Q: What does r2SCAN+rVV10 give for CO on pristine cubic (zinc-blende) ZnS(110) (0.82 intact molecules per nm²)?
A: The shortest bond from adsorbate C to surface Zn is 2.18 Å and the largest change in C-O bond length on adsorption is -0.004 Å.